{"formula": "W(110) (clean surface)", "case": "reaction Hf(NMe2)4 → C8H23HfN4* + H* (by C-H scission; Hf(NMe2)4 = tetrakis(dimethylamido)hafnium) at a full inhibitor layer of pentanenitrile (bound by BuCN → C5H8N* + ½ H2; 2.7 per nm²), lateral cell area 1.48 nm², under 10 Pa of gas", "xc": "transition-state theory on optB88-vdW//r2SCAN+rVV10", "remark": "not checked against measurements; a product has no bond to the surface, and might desorb; assumes that the H is carried off; with estimated vibrations", "log10 of the net rate per site in s⁻¹ at 150 °C, ignoring competing reactions": -6.2, "log10 of the net rate per site in s⁻¹ at 250 °C, ignoring competing reactions": -6.3, "log10 of the net rate per site in s⁻¹ at 350 °C, ignoring competing reactions": -6.3}
{"formula": "a-HfO2 (6.7 OH/nm²)", "case": "H2O adsorbed on a full inhibitor layer of 1-octanethiol (bound by OctSH + OH* → C8H17S* + H2O; 4.2 per nm²), cell footprint 1.19 nm²", "xc": "ωB97M-V//r2SCAN+rVV10", "remark": "r2SCAN+rVV10 missed its lab check on layers' densities and losses; one patch of a glass that a learned potential made", "non-dissociative adsorption energy (negative if bound) [eV]": -1.16}
{"formula": "bare TiN(100) surface", "case": "reaction [C4H6O2]H* + RuO4 → [C4H6O2]ORuO2(OH)* at a full inhibitor layer of butanoic acid (bound by nPrCOOH → C4H7O2* + ½ H2; 5.6 per nm²), cell footprint 1.78 nm²", "xc": "optB88-vdW//r2SCAN+rVV10", "remark": "not checked against measurements", "adsorbed-product state energy with respect to the isolated reactants [eV]": -0.96}
{"formula": "a-SiO2 (4.1 OH/nm²)", "case": "H2O adsorbed on a full inhibitor layer of butanoic acid (bound by nPrCOOH + OH* → C4H7O2* + H2O; 3.4 per nm²), cell footprint 1.45 nm²", "xc": "ωB97M-V//r2SCAN+rVV10", "remark": "r2SCAN+rVV10 missed its lab check on layers' densities and losses; one patch of a glass that a learned potential made; the slab has a lower form", "non-dissociative adsorption energy (negative if bound) [eV]": -0.51}